DFT results

SiI2N(C(CH3)(NCH3))(CH3) adsorbed on Ni-terminated δ-Ni2Si(100) (axes b < a < c) / rev-vdW-DF2 (remark: some starts fell apart, so it may be short-lived) / Bader charge on the adsorbate (net): -0.12 e / ΔΦ_ads at an area of 1.05 nm² per adsorbate: -1.03 eV / highest unscaled harmonic adsorbate frequency ω_max: 3075 cm-1